Calculated properties

tetragonal V5Al4 [I4/mmm, #139], (110) face, 18.4 Å film | HISS | work function: 4.7 eV
orthorhombic ZrCoSi [Pnma, #62], (010) face, 5.7 Å film | SG4 | work function: 4.1 eV
tetragonal TaIr4Al5 [P4/mmm, #123], (110) face, 8.3 Å film | HSE06 | work function: 4.9 eV
tetragonal NbSn2 [I4/mmm, #139], (100) face, 7.3 Å film | r2SCAN+SOC | work function: 4.3 eV